Simulation summary

With DFT-HSE06, we obtain for missing oxygen atom in amorphous In-Ga-Zn oxide with In, Ga and Zn in the atomic ratio 3:1:1 (168-atom model no. 7, EF = E_CBM, chemical potential from ½O₂) (remark: a learned potential made the glass; not checked against measurements; the highest saddle's energy is only estimated; corrected for the glass's own relaxation) a ΔEf(min) + ΔEm(long-range) for charge state +2 of 2.44 eV. Calculations on hydrogen interstitial (H_i) in amorphous In₂O₃ (180-atom model no. 2, EF = E_CBM, chemical potential from ½H₂) with DFT-HSE06 (remark: a learned potential made the glass; the activation energy is too high, to judge by measurements) yield a ΔEf(min) + ΔEm(long-range) for charge state +1 of -0.46 eV. With HISS, we obtain for low-density a-InGaZnO₄ (5.53 g/cm³) with interstitial H (168-atom model no. 2, EF = E_CBM, chemical potential from ½H₂) (remark: a learned potential made the glass; the activation energy is too high, to judge by measurements) a ΔEf(min) + ΔEm(long-range) for charge state +1 of 0.83 eV. With HISS, we obtain for interstitial H in amorphous In-Ga-Zn oxide (In:Ga:Zn = 1:2:1) (171-atom sample no. 4, Fermi level at the conduction band minimum, against ½H2) (remark: a learned potential made the glass; the activation energy is too high, to judge by measurements) a ΔEf(min) + ΔEm(long-range) for charge state +1 of 0.73 eV. Calculations on interstitial H in amorphous In-Ga oxide (In:Ga = 1:2) (180-atom sample no. 4, Fermi level at the conduction band minimum, against ½H2) with DFT-r2SCAN (remark: a learned potential made the glass; the activation energy is too high, to judge by measurements) yield a ΔEf(min) + ΔEm(long-range) for charge state +1 of 0.35 eV. With DFT-r2SCAN, we obtain for missing oxygen atom in amorphous In-Ga-Zn oxide with In, Ga and Zn in the atomic ratio 2:3:1 (174-atom model no. 6, EF = E_CBM, chemical potential from ½O₂) (remark: a learned potential made the glass; not checked against measurements; a lower path may be missing) a ΔEf(min) + ΔEm(long-range) for charge state +2 of 3.75 eV. Calculations on an O vacancy in amorphous Ga2O3 (mean over samples, Fermi level at the conduction band minimum, against ½O2) with HISS (remark: a learned potential made the glass; not checked against measurements) yield a ΔEf(min) + ΔEm(long-range) for charge state +2 of 6.38 eV. With DD-PBE0, we obtain for interstitial H in amorphous In-Ga-Zn-O with an In:Ga:Zn atomic ratio of 1:1:4 (156-atom model no. 1, EF = E_CBM, chemical potential from ½H₂) (remark: a learned potential made the glass; the activation energy is too high, to judge by measurements) a ΔEf(min) + ΔEm(long-range) for charge state +1 of 0.70 eV.